Calculated properties

Calculations on the (100) Ta₄Mo₃ surface (space group C2/m) (15.2 Å thick film) with WC yield a vacuum work function of 3.77 eV. Calculations on the (101̄0) Zr₃Ti₃Ge₂Si surface (space group P6̄2m) (6.1 Å thick film) with HSE yield a vacuum work function of 3.50 eV. With r2SCAN+D3(BJ), we obtain for the (001) α-CV₂ surface (10.0 Å thick film) a vacuum work function of 3.28 eV. Calculations on the (001) Sc₂FeAl₄Ge₂ surface (space group I4/mmm) (9.4 Å thick film) with GGA-PBEsol yield a vacuum work function of 3.47 eV. With BEEF-vdW, we obtain for the (001) Zr₂BN surface (space group Cmcm) (9.5 Å thick film) a vacuum work function of 3.46 eV. Calculations on the (101̄0) YPd₂ZnGa₂ surface (space group P3̄m1) (11.0 Å thick film) with optPBE-vdW yield a vacuum work function of 4.58 eV. Calculations on the (010) RhPd₅ surface (space group Cmmm) (17.4 Å thick film) with r²SCAN yield a vacuum work function of 4.99 eV. Calculations on the (101̄0) Ta₃V₃Rh₂ surface (space group R32) (4.0 Å thick film) with r²SCAN yield a vacuum work function of 4.11 eV. Calculations on the (100) BaMg₂Ga₆ surface (space group Immm) (8.6 Å thick film) with TM yield a vacuum work function of 3.65 eV. With GGA-PBEsol, we obtain for the (010) VWMo₂Si₈ surface (space group Cmm2) (11.7 Å thick film) a vacuum work function of 4.43 eV. Calculations on the (112̄0) Sb₄Te₃ surface (space group R3̄m) (6.5 Å thick film) with BEEF-vdW yield a vacuum work function of 4.83 eV. With GGA-PBEsol, we obtain for the (010) Sc₄SbBi₃ surface (space group P2/c) (8.3 Å thick film) a vacuum work function of 4.11 eV. With LDA, we obtain for a (100)-oriented slab of Y₈Ag₂Ga (roughly 8 angstroms thick, using the ordered phase's crystallographic axes) a vacuum work function of 3.48 eV. Calculations on a neutral iridium-on-nickel antisite in a sheet of IrNi₃Se₈ (simulation box of 36 atoms) with GGA-PBEsol yield a vacuum work function of 5.23 eV. With optB88-vdW, we obtain for the (110) Sc₄RuZn surface (space group P4/mmm) (9.1 Å thick film) a vacuum work function of 3.02 eV. Calculations on a 2D form of Ni₃GaTe₂ (space group P6₃/mmc) (4-layer stack) with HSE06+D3(BJ) yield a vacuum work function of 4.52 eV. With GGA-PBEsol, we obtain for the (110) surface of LiBi (space group P4/mmm) (7.1 Å film) (remark: doubtful) a vacuum work function of 4.28 eV. Calculations on the (010) Ag₃Al₅ surface (space group Cm) (5.8 Å thick film) with GGA-PBEsol yield a vacuum work function of 4.29 eV. Calculations on the (100) Ti₅Au₂Al surface (space group I4/mmm) (10.0 Å thick film) with HSE yield a vacuum work function of 4.03 eV. Calculations on the (10-10) surface of MgScPt (space group P-62m) (18.4 Å film) with N12 yield a vacuum work function of 3.11 eV. Calculations on a (100)-oriented slab of Ca₃Mg₂Zn₂ (roughly 11 angstroms thick, using the ordered phase's crystallographic axes) with r²SCAN yield a vacuum work function of 3.20 eV. With r²SCAN, we obtain for the (112̄0) PtPdNi₂ surface (space group R3̄m) (5.3 Å thick film) a vacuum work function of 4.80 eV. Calculations on the (112̄0) NiAs-type AlP surface (space group P6₃/mmc) (8.9 Å thick film) with HSE yield a vacuum work function of 5.76 eV. With HSE, we obtain for the (010) Nb₂Co₃Cu surface (space group Ama2) (12.3 Å thick film) a vacuum work function of 4.21 eV. With MVS, we obtain for the (100) ScPd₄Au surface (space group Cmmm) (8.0 Å thick film) a vacuum work function of 4.43 eV. With GGA-PBEsol, we obtain for the (010) NbRh surface (space group P2₁/m) (11.4 Å thick film) a vacuum work function of 4.57 eV. Calculations on the (001) Ti₂NbSi₆ surface (space group C222) (13.1 Å thick film) with GGA-PBEsol yield a vacuum work function of 3.87 eV. Calculations on the (100) SrZnGa₂Sn surface (space group Imm2) (4.5 Å thick film) with GGA-PBEsol yield a vacuum work function of 3.90 eV. With HSE, we obtain for the (101̄0) Cu₂Al surface (space group P3̄m1) (10.7 Å thick film) a vacuum work function of 4.46 eV. With GGA-PBEsol, we obtain for the (10-11) surface of Pd2AuSn4 (space group R-3m) (3.7 Å film) a vacuum work function of 4.33 eV. Calculations on the (110) surface of Sc3CP (space group Cmcm) (13.3 Å film) with r2SCAN+D3(BJ) yield a vacuum work function of 3.44 eV. Calculations on the (112̄0) Au₂In₂SnBi surface (space group R3m) (9.3 Å thick film) with HSEsol yield a vacuum work function of 4.30 eV.